Calculated properties

r2SCAN run on Ti4Ga2Sn5Ge (Cm) finished: mean distance from Ge to its 12 nearest neighbours = 3.055 Å, mean distance from Sn to its 12 nearest neighbours = 3.050 Å